GGA-PBE gives neutral v_Te in AgSbTe2 (R-3m) (vs. pure elements, 28 atoms/cell) a defect formation enthalpy ΔHf of 1.4 eV.
rev-vdW-DF2 predicts that neutral v_Sb (next to 3 Se and 3 Te) in Sb2Se2Te (R3m) (vs. pure elements, 35 atoms/cell) has a defect formation enthalpy ΔHf of 1.9 eV.
GGA-PBEsol predicts that neutral v_Y (site 2 of 2) in Y2TaNbO8 (C2) (vs. pure elements, 24 atoms/cell) has a defect formation enthalpy ΔHf of 14.9 eV.
SevenNet-0 (machine-learned potential) gives neutral Ge_i in PbGe7 (P3m1) (Ge-rich environment, 32 atoms per supercell) a defect formation enthalpy ΔHf of 0.0 eV.
r²SCAN gives neutral v_Mo (site 2 of 3) in TaMoN2 (P3) (vs. pure elements, 36 atoms/cell) a defect formation enthalpy ΔHf of -1.1 eV.
GGA-PBEsol gives neutral v_Se (site 3 of 3) in enargite-type Cu3PSe4 (vs. pure elements, 32 atoms/cell) a defect formation enthalpy ΔHf of 1.6 eV.
rev-vdW-DF2 predicts that neutral v_Si in orthorhombic SiS2 (S-rich environment, 36 atoms per supercell) has a defect formation enthalpy ΔHf of 2.2 eV.
AM05 gives neutral v_Y in YScInN3 (P3m1) (vs. pure elements, 24 atoms/cell) (remark: doubtful: it includes the strain energy of another functional's geometry) a defect formation enthalpy ΔHf of 8.5 eV.